the reaction Ti(CH3CH(CH3)O)4* + H* → Ti(CH3CH(CH3)O)3* + CH3CH(CH3)OH* on N/Ti-terminated TiN(100) by rev-vdW-DF2 (remark: the saddle is only one stage's, and another may be higher; DFT didn't follow the whole path) -> Ti-O bond length in the transition state (breaking bond) 3.91 angstrom, d(O–H) at the transition state for the incipient bond 0.99 angstrom, absolute value of the transition-state imaginary frequency, frozen slab 55 cm-1, q_Bader(ads) at the TS -0.38 e, ZPE correction to Ea,fwd 0.13 eV